CaNi3O7 (R-3)
functional: r2SCAN+U+rVV10
net magnetization: 0.00 Bohr magnetons per atom

tetragonal AlGaIn2P4 (I-4, #82)
functional: HSE06
theoretical smallest direct gap: 2.33 eV